compound & space group & system & theory & remark & result \\
\hline
Sn2BiSb3Te8 & Pm & - & B3LYP & doubtful: the step to a band edge, which was taken from another method's bands, may not hold here & calculated band gap 0.48 eV \\
2H-TaS2 & - & Br(S) center, 1/16 substitution & PBE+D3(BJ) & - & density of states within about 0.4 eV of the Fermi level 0.521 states/eV per atom \\